{"compound": "cubic Pt2Sc2O7", "space_group": "Fd-3m", "method": "r2SCAN", "formation enthalpy [eV atom⁻¹]": -2.15}
{"compound": "tetragonal ScAlAs2", "space_group": "I-42d", "method": "HSE06+D3", "formation enthalpy [eV atom⁻¹]": -0.70}
{"compound": "BaSrPt", "space_group": "R3m", "method": "r2SCAN", "formation enthalpy [eV atom⁻¹]": -0.70}
{"compound": "Ba3Te2O9", "space_group": "P63/mmc", "method": "r2SCAN", "formation enthalpy [eV atom⁻¹]": -2.16}